Compound	Symmetry	System	measured	Functional	Remark	Result
Cu4NbZn	F-43m	-	-	PET-OMat-S (machine-learned potential)	-	isotropic shear modulus μ (Hill approximation) 46.97 GPa; Hill-averaged Young's modulus 126.6 GPa; elastic modulus C11 175.9 GPa; elastic modulus C12 119.1 GPa; elastic modulus C44 65.81 GPa; Poisson's ratio from the Hill-averaged bulk and shear moduli 0.347
PdV	P4/nmm	-	-	PET-OMat-S (machine-learned potential)	-	Γ-point frequency of the computational cell's topmost phonon branch 257.7 1/cm
Ge5C3	Cm	+2% biaxial strain in the (001) plane, other dimensions held	-	r2SCAN	-	minimum optical phonon frequency ω_min at the Γ point (imaginary modes negative) 83.82 1/cm
GeAl2O4	Ama2	-	-	WC	-	theoretical electronic band gap 4.07 eV
MnP-type NiGe	-	-	-	HSE12s	without LO-TO splitting	highest optical phonon frequency at Γ 276 1/cm
WLu6S12	R-3	-	-	PBEsol	-	minimum optical phonon frequency ω_min at the Γ point (imaginary modes negative) -75.43 1/cm
CaSr2SbBr2Cl	P4/mmm	-	-	r2SCAN	-	theoretical lowest direct bandgap 1.814 eV
SnLaZn	P4/nmm	-	-	PBEsol	-	heat of formation -0.60 eV atom⁻¹
ScPd2Ag	P4/mmm	-	-	PBEsol	-	heat of formation -0.71 eV atom⁻¹
zinc-blende BeS	F-43m	-1.5% biaxial strain in the (111) plane	unstrained BeS (F-43m): band gap 5.5 eV	QSGW	-	theoretical electronic band gap 4.86 eV
Ti2Al3Ag3	Pm	-	-	LAK	doubtful: it includes the strain energy of another functional's geometry	ΔE_mix vs. P63/mmc TiAg3 and P63/mmc TiAl3 -13.73 meV per atom
ordered Cd0.8Hg0.2Se0.2Te0.8	I-4m2	-	-	SOGGA	doubtful: the gap is so narrow that the bands may be inverted	average electron effective mass 0.03 m_e
Nb5Ga	P2/m	-1.5% uniaxial strain along [100]	-	HSE06	-	density of states N(E) averaged over approximately EF ± 0.2 eV 0.742 states/eV per atom
Ni4Se3O	I-42m	-	-	r2SCAN+rVV10	doubtful: the cell and its end members may not have kept one structure	ΔE_mix vs. P42/mmc NiO and P42/mmc NiSe 144.2 meV per atom
ScAcTeO6	P312	-	-	revTPSS	doubtful	mh* (harmonic average over directions) 1.836 m_e
Ni2PtMnN	P4/mmm	-	-	r2SCAN	doubtful	incompressibility 207 GPa
ZrAgYS4	Imma	-	-	r2SCAN	-	density ρ 4.173 g cm⁻³; mean NN distance 2.572 Å; a-axis lattice constant 7.613 Å; cell length b 7.894 Å; lattice constant c 11.02 Å; mean distance d_avg of the 6 nearest atoms from the Zr site 2.586 Å
SrNiSiN	P4/nmm	-	-	HSEsol+SOC	-	theoretical electronic band gap 0.00 eV
Al2InP2As	I-4m2	[110] axis strained uniaxially by -3.6%	-	PET-OMAD-S (machine-learned potential)	-	mean phonon thermal conductivity κph at a temperature of 300 K 23.43 W/m·K; basal-plane (⊥ c) lattice thermal conductivity at room temperature 26.70 W/m·K; orientation-averaged phonon thermal conductivity at room temperature for isotopically pure material 23.48 W/m·K
ordered NI0.75Br0.25Cl	P-1	-	-	HSE06+D3(BJ)	doubtful	mh* (harmonic average over directions) 1.181 m_e
Y2VFeO2Se4	C2/m	-	-	SevenNet-0 (machine-learned potential)	-	θD from elastic constants 312.0 K
InPt3Sb	P-6m2	with the lattice vectors of Ni3InSb	-	r2SCAN	-	mean NN distance 2.477 Å; mean distance d_avg of the 11 nearest atoms from the Pt site 2.671 Å
Mg5SSe4	Immm	-	-	PBEsol	-	heat of formation -1.30 eV atom⁻¹
Sc2SrO4	C2/m	-	-	r2SCAN+D3(BJ)	-	mean distance d_avg of the 4 nearest atoms from the Sc site 2.077 Å